We ran rev-vdW-DF2//r²SCAN+rVV10 on the etch step F2(g) → F (on a further Si) + F (on its neighbour Ge and a further Si), with the surface's Ge-Si parted (the first reaction of F2 near the Ge-Ge back bond of (*Ge)2GeF2; once the site has reacted with 1 F2) on Si0.5Ge0.5(100)-(2×1), with one F on each dimer atom (1.22 nm² cell) (remark: r2SCAN+rVV10 missed its lab check on barriers; another bond may react more easily; one random arrangement of the alloy; the saddle may be that of another motion) and found that its barrier height measured from the adsorbed state is 0.02 eV, its apparent activation barrier relative to the separated reactants is -0.09 eV, its barrier height for the reverse reaction is 5.56 eV and its max_(i<j) (E_j − E_i) along the reaction path is 0.02 eV.

We ran optB88-vdW//rev-vdW-DF2 on SiBr3CH3* → SiBr2CH3* + Br* on the Si-terminated C54-TiSi2(111) surface (remark: not checked against measurements) and found that its reaction energy with each species adsorbed separately is -0.65 eV.

We ran r²SCAN+rVV10 on the band of the C-H stretch of CH3 bonded to O (one mode per cell) at the reacting site after the step O-H* + Hf(MeCp)2Me(OMe) → O-Hf(MeCp)2(OMe)* + CH4 on hydroxylated α-Al2O3(0001) surface with 15.3 bridging OH groups per nm² (1.4 nm² cell) (remark: the product may have lower forms) and found that its mean internuclear distance r of the bonds taking part in the stretch is 1.098 Å and its k_∥ (Cartesian, interatomic, along the bond) is 28.1 eV/Å².

We ran HSE06 on N on C's site next to interstitial F in 4H-SiC (space group P63mc) (4H polytype, charge +1, spin 1/2, on the quasi-cubic site of C, about Cs symmetry, nucleus: Si with 1 N at 1.79 Å and 3 C at 1.86 to 1.88 Å, 1.79 Å from the atom with the most spin, mean of 2 alike) (remark: this charge is never the stable one; the isotropic part lacks core polarization) and found that its ²⁹Si principal hyperfine coupling constant (smallest in magnitude) is 9.77 MHz, its ²⁹Si principal hyperfine coupling constant (intermediate in magnitude) is 11.8 MHz and its ²⁹Si A-tensor eigenvalue of greatest magnitude is 13.5 MHz.

We ran LDA on ZB Al0.75Sc0.25N containing 12.5% lutetium (cation basis) (stress-free, one quasi-random Al30Sc12Lu6N48 cell) (remark: not checked against measurements) and found that its energy referenced to the wurtzite polymorph is 120.5 meV per formula unit.

We ran LAK on r²SCAN geometries on a Ga atom (bonded to 4 O; to 5 O without the defect; 2.98 Å from the defect) at interstitial H (charge -1; as a hydroxyl; nearest metals Ga at 2.3 Å, Ga at 2.4 Å, Ga at 3.0 Å, Ga at 3.0 Å and Ga at 3.1 Å) in low-density non-crystalline InGaZnO4 (mass density 5.53 g/cm³) (remark: such values missed their lab check; a learned potential made the glass; metals trap two of the electrons, and in HSE06 such forms are almost never as stable as charge +1; includes a lasting rearrangement of the glass) and found that its C_Q(⁷¹Ga) is -26.7 MHz.

When the gas-phase reaction GeMe3(NC4H8) → GeMe3 + NC4H8 (NC4H8: pyrrolidino) is calculated with a collision-limit estimate on ωB97M-V//PBE0-D3(BJ) (remark: not checked against measurements), the log10 of the upper limit to the high-pressure-limit rate constant (s⁻¹) at 200 °C is -14.7, the log10 of the upper limit to the high-pressure-limit rate constant (s⁻¹) at 300 °C is -8.7 and the log10 of the upper limit to the high-pressure-limit rate constant (s⁻¹) at 400 °C is -4.4.

When the electron-induced heterolytic cleavage IrHF → IrF⁺ + H⁻ in the gas phase is calculated with CCSD(T)//ωB97X-D3(BJ) (remark: not checked against measurements; a ground state's spin is unsure), the thermochemical threshold E_th(0 K) is 11.59 eV.